Computed values

We ran r²SCAN on the LaYCuSi$_{3}$(111) surface (Fmmm, no. 69) (terminated by CuSi over LaY) and found that its Cu surface-atom displacement along the outward normal, referenced to the slab center is -0.31 angstrom and its Si surface-atom displacement along the outward normal, referenced to the slab center is -0.02 angstrom.
When the (011) surface of NaAg3O2 (Ibam) (ending in half a plane of Na over O) is calculated with r²SCAN, the Na surface-atom displacement along the outward normal, referenced to the slab center is 0.13 angstrom.
When the ordered Ba$_{0.5}$Sr$_{0.5}$Mg(100) surface (Fm$\bar{3}$m, no. 225) (terminated by half a plane of Mg over BaSr) is calculated with r²SCAN, the Mg surface-atom displacement along the outward normal, referenced to the slab center is -0.04 angstrom.
When the hexagonal gadolinium(III) oxide(0001) surface (P$\bar{3}$m1, no. 164) (terminated by O over Gd) is calculated with r²SCAN, the O surface-atom displacement along the outward normal, referenced to the slab center is 0.02 angstrom.